With DFT (r2SCAN), we obtain for SrAg2Ga3 [Cmcm] a unscreened plasma energy of free electrons of 3.08 eV, a least unscreened plasma energy over polarisations of 2.21 eV, a lowest plasmon of 12.17 eV, a plasmonic quality −ε1/ε2 at 633 nm of 0.08, a sunlight absorbed by an opaque piece of 37 % and a daylight through a 10 nm film of 15 %.
With DFT (r2SCAN), we obtain for Au7Zn2Al2 [Imm2] a unscreened plasma energy of free electrons of 6.72 eV, a least unscreened plasma energy over polarisations of 5.79 eV, a plasmonic quality −ε1/ε2 at 633 nm of 1.0, a sunlight absorbed by an opaque piece of 22 %, a daylight through a 10 nm film of 23 % and a width of hyperbolic range of 0.00 eV.
With DFT (r2SCAN), we obtain for Rh5PtZn6 [Cmmm] a unscreened plasma energy of free electrons of 6.36 eV, a least unscreened plasma energy over polarisations of 6.20 eV, a lowest plasmon of 19.24 eV, a plasmonic quality −ε1/ε2 at 633 nm of 0.08, a sunlight absorbed by an opaque piece of 36 % and a daylight through a 10 nm film of 29 %.
With DFT (r2SCAN), we obtain for BaY4In5 [P4/mmm] a unscreened plasma energy of free electrons of 3.46 eV, a least unscreened plasma energy over polarisations of 2.17 eV, a lowest plasmon of 11.69 eV, a plasmonic quality −ε1/ε2 at 633 nm of 0.16, a sunlight absorbed by an opaque piece of 41 % and a daylight through a 10 nm film of 21 %.
With DFT (r2SCAN), we obtain for Y2Rh6B [Fm-3m] a unscreened plasma energy of free electrons of 5.34 eV, a lowest plasmon of 11.81 eV, a sunlight absorbed by an opaque piece of 39 %, a daylight through a 10 nm film of 26 % and a mean interband ε2 from 800 to 2500 nm of 39.
Calculations on CsPt2B2 [C2/m] with DFT (r2SCAN) yield a unscreened plasma energy of free electrons of 3.18 eV, a least unscreened plasma energy over polarisations of 0.54 eV, a lowest plasmon of 1.37 eV, an interband onset of 2.60 eV, a width of clear window above plasmon of 1.23 eV and a sunlight absorbed by an opaque piece of 70 %.
Calculations on ZrGa2 [I41/amd] with DFT (r2SCAN) yield a unscreened plasma energy of free electrons of 3.96 eV, a least unscreened plasma energy over polarisations of 3.40 eV, a lowest plasmon of 15.29 eV, a sunlight absorbed by an opaque piece of 42 %, a daylight through a 10 nm film of 18 % and a width of hyperbolic range of 0.00 eV.
Calculations on YCuZnGe2 [I-4m2] with DFT (r2SCAN) yield a unscreened plasma energy of free electrons of 4.93 eV, a least unscreened plasma energy over polarisations of 4.29 eV, a lowest plasmon of 15.32 eV, a sunlight absorbed by an opaque piece of 43 %, a daylight through a 10 nm film of 24 % and a width of hyperbolic range of 0.00 eV.
With r2SCAN+rVV10, we obtain for Cs3In2I7 [I4/mmm] a unscreened plasma energy of free electrons of 2.34 eV, a least unscreened plasma energy over polarisations of 0.16 eV, a lowest plasmon of 1.37 eV, an interband onset of 2.30 eV, a width of clear window above plasmon of 0.94 eV and a sunlight absorbed by an opaque piece of 75 %.
With DFT (r2SCAN), we obtain for Hf4AuZnN2 [P-6m2] a unscreened plasma energy of free electrons of 3.83 eV, a least unscreened plasma energy over polarisations of 1.42 eV, a lowest plasmon of 15.46 eV, a plasmonic quality −ε1/ε2 at 633 nm of 0.11, a sunlight absorbed by an opaque piece of 44 % and a daylight through a 10 nm film of 29 %.
With DFT (r2SCAN), we obtain for TaNb2W2 [Cmcm] a unscreened plasma energy of free electrons of 6.94 eV, a least unscreened plasma energy over polarisations of 6.16 eV, a lowest plasmon of 14.48 eV, a plasmonic quality −ε1/ε2 at 633 nm of 0.15, a sunlight absorbed by an opaque piece of 34 % and a daylight through a 10 nm film of 21 %.
With DFT (r2SCAN), we obtain for Ti5Ga [P-62m] a unscreened plasma energy of free electrons of 2.59 eV, a least unscreened plasma energy over polarisations of 2.43 eV, a lowest plasmon of 16.82 eV, a plasmonic quality −ε1/ε2 at 633 nm of 0.13, a sunlight absorbed by an opaque piece of 40 % and a daylight through a 10 nm film of 20 %.
With DFT (r2SCAN), we obtain for CaPd5Si [P4/mmm] a unscreened plasma energy of free electrons of 4.09 eV, a least unscreened plasma energy over polarisations of 4.00 eV, a lowest plasmon of 8.55 eV, an interband onset of 0.31 eV, a sunlight absorbed by an opaque piece of 46 % and a daylight through a 10 nm film of 24 %.
Calculations on YAu4Bi [P6/mmm] with DFT (r2SCAN) yield a unscreened plasma energy of free electrons of 6.16 eV, a least unscreened plasma energy over polarisations of 5.35 eV, a lowest plasmon of 11.21 eV, a plasmonic quality −ε1/ε2 at 633 nm of 0.83, a sunlight absorbed by an opaque piece of 28 % and a daylight through a 10 nm film of 27 %.
Calculations on ZnHf3N2 [P63/mmc] with DFT (r2SCAN) yield a unscreened plasma energy of free electrons of 3.53 eV, a lowest plasmon of 15.35 eV, a plasmonic quality −ε1/ε2 at 633 nm of 0.24, a sunlight absorbed by an opaque piece of 40 %, a daylight through a 10 nm film of 26 % and a width of hyperbolic range of 0.00 eV.
With DFT (r2SCAN), we obtain for Pd8Al [I4/mmm] a unscreened plasma energy of free electrons of 5.87 eV, a least unscreened plasma energy over polarisations of 5.68 eV, a plasmonic quality −ε1/ε2 at 633 nm of 0.79, a sunlight absorbed by an opaque piece of 28 %, a daylight through a 10 nm film of 25 % and a width of hyperbolic range of 0.00 eV.